Simulation summary

- ordered Mg0.75Zn0.25Te (space group P-43m, no. 215), Zn_Te: r2SCAN+rVV10 with HSE06 band edges (remark: further charges may be stable) E(+2/+1) - E_VBM 1.28 eV, E_CBM - E(+2/+1) 1.54 eV, E(+1/0) - E_VBM 1.40 eV, E_CBM - E(+1/0) 1.42 eV, E(0/−1) - E_VBM 2.27 eV, E_CBM - E(0/−1) 0.55 eV
- Se2O5 (space group P21/c), (100) surface, ending in 2 O over 3 O: r2SCAN+rVV10 direction-averaged surface stress (tensile positive) 0.0 N/m
- (0001) Bi5 La3 Ti1 surface (space group P63/mcm, no. 193), La3Bi3-terminated, with TiBi2 beneath: r2SCAN+rVV10 work function φ 3.4 eV
- open-framework Si (Si24) (space group Cmcm, no. 63), Ga_Si, Wyckoff site 8f, x = 0, y = 0.43, z = 0.16: r2SCAN with HSE06 band edges E(0/−1) - E_VBM 0.03 eV, E_CBM - E(0/−1) 1.00 eV [experiment: Si (Fd-3m): defect level above the valence band 74.05 meV, or 0.07405 eV (for Ga, acceptor, optical ionisation); Si (diamond, Fd-3m): defect level above the valence band 72 meV (for Ga, acceptor, substitutional)]
- Ca1 Pt1 Si3 (space group I4mm, no. 107): r²SCAN enthalpy of formation -0.7 eV/atom
- wurtzite GaN (space group P63mc, no. 186), Ga_i–Sc_Ga: r²SCAN (remark: Sc_Ga–Ga_i(+1) has rearranged away from the named sites) complex binding energy (Sc_Ga^0 + Ga_i^+1 ⇌ (Sc_Ga-Ga_i)^+1, energy released on pairing) 0.45 eV
- (1 0 1) La1 O4 Pd2 surface (space group I41/a, no. 88), O-terminated, with LaO beneath: r²SCAN work function φ 4.4 eV
- NbO(AsO4) (space group P4/n), As vacancy: r2SCAN with HSE06 band edges (remark: further charges may be stable) E(+3/+2) - E_VBM 0.97 eV, E_CBM - E(+3/+2) 3.86 eV, E(+2/0) - E_VBM 2.11 eV, E_CBM - E(+2/0) 2.73 eV, E(0/−1) - E_VBM 2.67 eV, E_CBM - E(0/−1) 2.16 eV
- hexagonal WC, single germanium impurity atom: r²SCAN (remark: it replaces C) solution energy at the solubility limit 4.26 eV, solute misfit volume 11.5 Å³ per solute atom
- K4 Na2 O15 Si6 (space group C2/c, no. 15), V_O, Wyckoff site 8f, x = 0.14, y = 0.11, z = 0.62: HSE (remark: further charges may be stable) E(+2/0) - E_VBM 3.13 eV, E_CBM - E(+2/0) 2.86 eV
- Lu6 O12 W1 (space group R-3, no. 148), F_O, Wyckoff site 18f, x = 0.03, y = 0.22, z = 0.4: HSE E(+1/0) - E_VBM 3.37 eV, E_CBM - E(+1/0) 0.94 eV
- V0.125Pb0.875O (space group P4/nmm, no. 129), random substitutional alloy: r2SCAN+rVV10 average sphere-integrated spin moment magnitude per V atom 1.77 μ_B